First-principles data

r2SCAN meta-GGA predicts that ZnPt2RhO6 [Cmmm] (remark: the magnetic order is undecided) has a maximum on-site magnetic moment of 0.23 μB, a magnetization of 0.04 T, a Fermi-level spin polarization magnitude of 88 % and a ferromagnetic stabilization energy relative to the lowest competing magnetic order of 1 meV per magnetic atom. r2SCAN meta-GGA gives Mn3RuC [P-4m2] a volumetric mass density of 7.75 g/cm³, a ΔE vs. competing phases of 148 meV/atom, an E_coh per atom of 4.69 eV per atom and a DOS at EF of 0.84 per eV per atom. DFT (PBE) predicts that CaNi2Rh [R-3m] has a volumetric mass density of 6.94 g/cm³, a ΔE vs. competing phases of 36 meV/atom, an E_coh per atom of 4.49 eV per atom and a DOS at EF of 1.24 per eV per atom. an optimally tuned hybrid with spin-orbit coupling predicts that Cs2BaPa2O7 [I4/mmm] has a computed band-gap energy of 5.26 eV. r2SCAN meta-GGA gives CaY2O4 [Cmc21] an average volume per atom of 13.8 Å³/atom. r2SCAN meta-GGA gives KFe2P4 [I4/mmm] a maximum on-site magnetic moment of 1.68 μB, a magnetization of 0.10 T, a Fermi-level spin polarization magnitude of 53 % and a ferromagnetic stabilization energy relative to the lowest competing magnetic order of -14.8 meV per magnetic atom. r2SCAN meta-GGA predicts that Cu3Mg4ZrO12 [Im-3] has a heat of formation of -1.71 eV per atom. rev-vdW-DF2 gives Au3I2Cl [Cmme] a net magnetic moment μ of 0.00 μB/atom. r2SCAN meta-GGA predicts that K2NaIF2 [P4/mmm] has a dimensionless Fröhlich parameter α (electrons) of 3.77, a binding energy of the large electron polaron of 103.5 meV, a Fröhlich polaron mass for electrons of 0.938 m0, a dimensionless Fröhlich parameter α (holes) of 9.63, a high-frequency dielectric constant ε∞ used in the polaron model of 2.49 and a static relative permittivity εs entering the polaron model of 6.8. DFT (PBE) predicts that LuCo2Be2 [I4/mmm] has a computed band-gap energy of 0.00 eV. HSE06 hybrid DFT gives Lu5Ga3O12 [P-1] a heat of formation of -2.97 eV per atom. r2SCAN meta-GGA predicts that Zr2NbRu [P4/mmm] has a net magnetic moment μ of 0.00 μB/atom.